| compound | system | theory | remark | result |
|---|---|---|---|---|
| the aqueous cleavage of the Si-N bond of Si(SiH3)2(NH2)-NHSiH3 (a cluster model of silicon-rich nitride) by H3PO4 | 3 further explicit waters, etchant at 1 mol/L, associative path | LC-ωPBE-D3(BJ)/SMD//B3LYP-D4 | this method missed its lab check; no saddle was found, so a constrained structure stands in for it | Gibbs energy of the first transition state relative to the separated reactants (Si-O forms, 25 °C) 15.2 kJ/mol; Gibbs energy of the third transition state relative to the separated reactants (Si-N breaks, 25 °C) -11.4 kJ/mol |
| Si-Br cleavage reaction between the HF₂⁻ anion and halogen-etched silicon in aqueous media (cluster model: Si(SiH₃)₃-Br) | 2 further explicit waters, etchant at 1 mol/L, associative path | PBE0-D3(BJ)/SMD//B3LYP-D4 | this method missed its lab check; no saddle was found, so a constrained structure stands in for it | Gibbs energy of the first transition state relative to the separated reactants (Si-F forms, 25 °C) 33.7 kJ/mol; Gibbs energy of the second transition state relative to the separated reactants (Si-Br breaks, 25 °C) -7.6 kJ/mol |
| wet-etch step in which aqueous H₃O⁺ breaks the Si-F bond of Si(SiH₃)₃-F (a model cluster for silicon previously etched with a halogen) by acid hydrolysis | 4 further explicit waters, etchant at 1 mol/L, associative path | ωB97M-V/C-PCM//B3LYP-D4 | this method missed its lab check; no saddle was found, so a constrained structure stands in for it; probably too high, as the hydronium must stay beside the bond | Gibbs energy of the first transition state relative to the separated reactants (Si-O forms, 25 °C) 87.8 kJ/mol |
| HBr-induced rupture of the Zn–O bond of Zn(OH)(H₂O)₂–OZn(OH)(H₂O)₂ in aqueous medium (cluster representing an oxide of In, Ga, Zn or Sn, like IGZO or ITO) | 3 further explicit waters, etchant at 1 mol/L, its parts already together, a path on which the metal first binds the new group | r2SCAN-D4/SMD//B3LYP-D4 | this method missed its lab check; includes the metal's uptake of water; the metal may hold too few waters; forms with a further bridge, which can be much lower, were left out | Gibbs energy of the first transition state relative to the separated reactants (Zn-Br forms, 25 °C) -50.7 kJ/mol |
| the aqueous cleavage of the Si-Si bond of SiF3-Si(SiH3)2GeH3 (a cluster model of SiGe) by OH⁻ | 3 further explicit waters, etchant at 1 mol/L, associative path | ωB97M-V/SMD//B3LYP-D4 | this method missed its lab check; no saddle was found, so a constrained structure stands in for it | Gibbs energy of the first transition state relative to the separated reactants (Si-O forms and H transfer, 25 °C) 37.0 kJ/mol |